First-principles data

We ran GFN1-xTB (tight binding) on InGa5PAs5 [Cm, no. 8] ((010)-plane biaxial strain: +1.5%) and found that its energy relative to the unstrained cell is 4.020 meV/atom and its mean in-plane stress, positive in tension is 1.775 GPa.
We ran LAK on cubic thorium(IV) oxide (shear strain of +5.4% between the [001] and [110] directions) and found that its energy relative to the unstrained cell is 9.343 meV/atom and its shear stress is 3.666 GPa.
When NiAuAg6In4 [Cm, no. 8] ((010)-plane biaxial strain: -2%) is calculated with PET-OMAD-S (machine-learned potential), the energy relative to the unstrained cell is 6.026 meV/atom and the mean in-plane stress, positive in tension is -2.837 GPa.
We ran r2SCAN meta-GGA on NbSeTe [P3m1, no. 156] ((0001)-plane biaxial strain: -3.6%) (remark: doubtful: it includes the strain energy of another functional's geometry) and found that its energy relative to the unstrained cell is 62.30 meV/atom.
We ran rev-vdW-DF2 on GeBi2Sb2Te7 [P3m1, no. 156] (shear strain of +0.75% between the [1-100] and [0001] directions) and found that its energy relative to the unstrained cell is 0.180 meV/atom and its shear stress is 0.240 GPa.
We ran DFT (PBE) on Ca3ZnF8 [Cmmm] (-3.6% biaxial strain in the (100) plane, other dimensions held) and found that its energy relative to the unstrained cell is 25.12 meV/atom and its mean in-plane stress, positive in tension is -7.916 GPa.
When SnSi3 [P-4m2] (+3% biaxial strain in the (001) plane) is calculated with PET-OMat-S (machine-learned potential), the energy relative to the unstrained cell is 15.85 meV/atom and the mean in-plane stress, positive in tension is 3.390 GPa.
When SnSiO4 [Pc, no. 7] ((001)-plane biaxial strain: -2%) is calculated with r2SCAN meta-GGA, the energy relative to the unstrained cell is 3.570 meV/atom and the mean in-plane stress, positive in tension is -1.405 GPa.